formula & symmetry & case & method & remark & result \\
\hline
titanium-doped Hf0.5Zr0.5O2 in the polar Pca2_1 phase, Ti on 6.25% of cation sites & - & in-plane cell vectors of the polar phase's (001) plane scaled by -2% biaxial strain, own orientation of lowest energy, one special quasi-random Hf15Zr15Ti2O64 cell & r2SCAN+rVV10 & - & effective coordination number around Ti 5.8; average length of bonds to Ti 2.010 angstrom; effective coordination number around Hf 6.7; average length of bonds to Hf 2.129 angstrom; effective coordination number around Zr 6.7; average length of bonds to Zr 2.142 angstrom \\
rutile-type TiO2 with 1 Ga and 1 V substituted on the Ti sublattice per 8-formula-unit cell & - & lowest in energy of the arrangements tried, relaxed to σij = 0, P1 space group, indexed on the ideal rutile cell with a ≤ b & GGA-PBEsol & not checked against measurements & a-axis length 4.600 angstrom; unit-cell edge length b 4.601 angstrom; c 2.933 angstrom; cell volume divided by the number of formula units 31.04 Å³; maximum deviation of the cell angles from 90° 0.8 deg \\
gaseous MoO2(OEt) & - & name: ethoxodioxomolybdenum & ωB97M-V//ωB97X-D3(BJ) & - & positive-ion energy change on relaxing from the neutral's geometry -0.35 eV; E(anion, optimized) − E(anion, neutral geometry) -0.20 eV \\
bare (001) surface of the monoclinic polymorph of WO3 & - & ordered monolayer of the sulfonic acid C10H5F17O3S (R-SO3H → RSO3* + H*, R = 1H,1H,2H,2H-perfluorodecyl, H* on a surface anion), surface density 3.69 molecules per nm², 2 in each cell & optB88-vdW on rev-vdW-DF2 geometries & this kind of calculation missed its lab check; such changes were mostly too negative; protons moved, so the layer isn't quite the equation's product & WF shift vs. uncoated substrate (flat-band vacuum-level step) 0.13 eV \\
rutile GeO2 & - & S-on-O substitution (S_{O}), uncharged defects at 1E20/cm3, mean over crystal directions & r2SCAN + T-matrix and Boltzmann transport & this method missed its lab check & LTC at 300 K with the defect modelled solely by its mass difference ΔM 52.2 W/(m·K); phonon thermal conductivity at 300 K with defect-induced force-constant changes but no mass difference 41.3 W/(m·K) \\
amorphous SiO2 with a methylated surface, used as a model of SiOCH, having 2.8 Si-CH3 and 1.4 OH per square nanometer & - & reaction O-H* + Si(nPr)Cl3 → O-Si(nPr)Cl2* + HCl (Si(nPr)Cl3 = trichloro(propyl)silane), supercell area 1.45 nm², p_gas = 10 Pa & transition-state theory on rev-vdW-DF2//r2SCAN+rVV10 & this method missed its lab check on sticking probabilities; one patch of a glass that a learned potential made; the slab may have a lower form & log10 of the net rate per site in s⁻¹ at 150 °C, ignoring competing reactions -8.7; log10 of the net rate per site in s⁻¹ at 250 °C, ignoring competing reactions -7.5; log10 of the net rate per site in s⁻¹ at 350 °C, ignoring competing reactions -6.7; log10 of the net rate per site in s⁻¹ at 450 °C, ignoring competing reactions -6.0 \\
(101) surface of rutile (P42/mnm) TiO2 & - & with water at a chemical potential of -1.0 eV from a free molecule's energy at 0 K, lowest termination found & r2SCAN+rVV10 & this method missed its lab check & surface energy 1.01 J/m² \\
gas-phase ion-pair formation e⁻ + SiH3CH2SiH2Me → SiH3CH2SiHCH3⁺ (rearranged) + H⁻ + e⁻ & - & parent molecule: 1,3-disilabutane & ωB97M-V//ωB97X-D3(BJ) & not checked against measurements & thermochemical threshold at 0 K 9.33 eV \\
W & Im-3m, cubic & P_{i} migration & RPBE on rescaled r2SCAN geometries & not checked against measurements; the barrier differs much at the rougher settings that chose the path & migration barrier for 3D diffusion without ZPE correction 0.33 eV; 3D diffusion barrier with r2SCAN zero-point correction 0.30 eV \\
the reaction C2* → 2 C* on Ni-terminated δ-Ni2Si(100) (axes b < a < c) & - & - & r2SCAN+rVV10//rev-vdW-DF2 & not checked against measurements & energy of reaction with all species adsorbed separately 0.98 eV \\
a-In-Zn-O (cation ratio In:Zn = 5:1) & - & In atom (bonded to 6 O; 3.74 Å from the defect) at interstitial H (charge -1; as a hydroxyl; nearest metals Zn at 2.4 Å, Zn at 2.5 Å, In at 2.7 Å, In at 2.7 Å and In at 3.5 Å) & r²SCAN & such values missed their lab check, which had only other elements; a learned potential made the glass; it may ionize in a larger cell; metals trap two of the electrons, and in HSE06 such forms are almost never as stable as charge +1; includes a lasting rearrangement of the glass & ¹¹⁵In quadrupolar coupling constant C_Q 173 MHz; quadrupole asymmetry parameter η 0.57 \\
a-In–Ga–Zn–O with cation ratio In:Ga:Zn = 2:1:1 & - & Zn atom (bonded to 4 O; 3.75 Å from the defect) at interstitial H (charge +1; as a hydroxyl; nearest metals In at 2.6 Å, In at 2.8 Å, Ga at 2.8 Å, In at 2.9 Å and Ga at 3.1 Å) & LAK on r2SCAN geometries & such values missed their lab check; a learned potential made the glass & nuclear quadrupole coupling constant C_Q of ⁶⁷Zn 9.4 MHz \\